Computed values

crystal; symmetry; system; functional; remark; substitution energy [eV]
La2Cr2C3; C2/m; Cu substituting for Cr, 1 in 8; mBEEF; doubtful: it includes the strain energy of another functional's geometry; 0.79
AuNaGe; Imm2; Zn_Au center, 1 in 8; HSE06; -; 0.32
Sb2AsS2; C2/m; Ir substituting for Sb (5-fold site), 1 in 12; MACE-MPA-0 (machine-learned potential); doubtful: it includes the strain energy of another functional's geometry; 0.79
hcp Al; -; Ga_Al center, 1 in 48; PBEsol; -; 0.07
Ba3Ag2; R-3; Ca substituting for Ba (14-fold site), 1 in 18; BLYP; doubtful: it includes the strain energy of another functional's geometry; -0.10
Rh3Ir7; P-1; Fe_Rh center (next to 12 Ir), 1 in 9; MACE-MPA-0 (machine-learned potential); -; -0.11
Ta2WMoSe8; P-6m2; P substituting for Se (site 2 of 4), 1 in 32; HSE06+D3(BJ); doubtful: the cell isn't fully relaxed; 1.45
1T-ZrTe2; P-3m1; Y substituting for Zr, 1 in 9; rSCAN; doubtful: it includes the strain energy of another functional's geometry; -0.73
Ba2CuGe2O7; P-421m; N substituting for O (next to 2 Ge), 1 in 28; HSE06; doubtful: it includes the strain energy of another functional's geometry; 5.03
Zn3Mo2O9; P21/m; Pb substituting for Mo (site 2 of 2), 1 in 4; PBEsol; doubtful; 9.06
calcite-type YbBO3; -; Al_B center, 1 in 8; MACE-MPA-0 (machine-learned potential); -; -0.69
Zr5Sb4; P63/mcm; Bi_Sb center (8-fold site), 1 in 16; MACE-MPA-0 (machine-learned potential); -; 0.96
La2MgBaO5; Immm; K_Ba center, 1 in 5; MS1; doubtful: it includes the strain energy of another functional's geometry; 3.79
L12 Pt3Co; -; Ti_Co center, 1 in 8; HSE06; -; -2.66
Sn4GeS4Se; Cm; In substituting for Sn (site 1 of 4), 1 in 12; PBEsol; doubtful; 0.24
SnIn8Ca2; Cmmm; Sc_Ca center, 1 in 6; HSE06; -; 0.13